First-principles data

MS-PBEl gives LaCo in R-3m a density of states within about 0.4 eV of the Fermi level of 1.451 states/eV per atom.